First-principles data

formula & case & theory & remark & result \\
\hline
the reaction Si3H8* → SiH3SiHSiH3* + H* on Si-terminated TaSi2(10-12) & - & harmonic transition-state theory on optB88-vdW//rev-vdW-DF2 & the same calculation in rev-vdW-DF2 missed its lab check on barriers; the barrier may be too low, as DFT didn't follow the whole path; it probably has a faster way to split & log10 of the forward rate constant in s⁻¹ (200 °C) 10.5; log10 of the forward rate constant in s⁻¹ (300 °C) 11.2; log10 of the forward rate constant in s⁻¹ (400 °C) 11.6; log10 of the reaction probability per collision from the gas (300 °C) 0.0 \\
reaction [Ti(OH)4(H2O)2] + C2H8O7P2 ⇌ [TiO(C2H6O7P2)(H2O)3] + 2 H2O in aqueous solution & ligand, in any protonation state: 1-hydroxyethane-1,1-diphosphonate & ωB97M-V/C-PCM//B3LYP-D4 with no outer waters & not checked against measurements, and ωB97M-V/SMD's mean absolute error on binding constants is 8.1 log units & log10 of the equilibrium constant at 25 °C 16.0 \\